YCu3Al2 (P6/mmm)
functional: r²SCAN+SOC
density of states within about 0.4 eV of the Fermi energy: 0.421 states/eV per atom

Mg3S2Se (Cm)
functional: HSE06
directionally averaged hole effective mass (harmonic mean): 0.669 m0

tantalum disilicide (P3_112), substitutional tin impurity at the tantalum site, 1 in 9
functional: r2SCAN
cell parameter a: 4.788 Å
c: 6.673 Å
mean dopant-site bond length (CN = 10): 2.829 Å
change in cell volume per atom: 2.491 %

LaGa2Ge2 (P-3m1), (11-20) slab, 6.6 Å film
functional: LDA
remark: doubtful: it includes the strain energy of another functional's geometry
E_surf: 0.9 J/m²

TiVN (P3m1), (11-20) slab, 7.2 Å film
functional: EV93
net spin moment: 0.2 Bohr magnetons per atom

Nb4Mo (I4/m), (101) slab, 8.8 Å film
functional: TASK
density of states within about 0.2 eV of the Fermi energy: 0.972 states/eV per atom

A15 Nb3Ir, substitutional lithium impurity at the niobium site, 1 in 24
functional: r2SCAN
remark: doubtful
substitution energy: 1.6 eV

Ti3Pd7 (C2/m)
functional: MEAM (force field)
bulk modulus B_0: 176 GPa